{"formula": "Ga2NAs", "sg": "R3m", "case": "(11-20) surface, 5.4 Å film", "xc": "r²SCAN", "E_surf [J/m²]": 0.52}
{"formula": "ScZrTaO6", "sg": "P42nm", "case": "(100)-oriented surface, film thickness 7.2 Å", "xc": "HISS+SOC", "remark": "doubtful: it includes the strain energy of another functional's geometry", "E_surf [J/m²]": 1.36}